Within r²SCAN, an O atom (bonded to 1 In, 1 Ga and 1 Zn at 1.85 to 2.08 Å) in amorphous InGaZnO4 generated with a cooling rate of 3 K/ps (defect-free, quenched sample 7) (remark: such values missed their lab check; a learned potential made the glass) is found to have a C_Q (e²qQ/h) of ¹⁷O of 3.73 MHz and an EFG asymmetry parameter η of 0.76.